Computed values

| Compound | Space group | Method | Formation energy [eV/atom] | experiment |
|---|---|---|---|---|
| indium monotelluride | Pnnm, no. 58 | r²SCAN | -0.4 | InTe (I4/mcm): formation enthalpy -17.2 kcal/mol, or -0.373 eV/atom (298 K) |